Computed values

monoclinic hafnia [#14], interstitial carbon atom, spin state with total moment 0 μB for defect charge +2 and 1 μB for defect charge +1 by DD-r²SCAN + one-dimensional multiphonon theory with HSE06 coupling (remark: from an extrapolated curve; other routes probably dominate; depends on where the coupling is taken; such values missed their lab check badly, and real capture can be far faster) -> direct multiphonon capture cross-section at 300 K (electron capture at charge +2) 4e-18 cm²
monoclinic IGZO [#10], oxygen vacancy paired with zinc-site aluminum, cation-ordered cell, O site with 3 In + 1 Zn neighbours and average bond length 2.12 Å, M = 0 μB at charge +3, M = 1 μB at charge +2 by DD-r²SCAN + one-dimensional multiphonon theory with HSE06 coupling (remark: one charge is never the lowest (negative U); the pair isn't bound at some charges; from an extrapolated curve; near or past the s-wave limit, so it only shows fast capture; such values missed their lab check badly, and real capture can be far faster) -> direct multiphonon capture cross-section at 300 K (electron capture at charge +3) 1.6e-11 cm²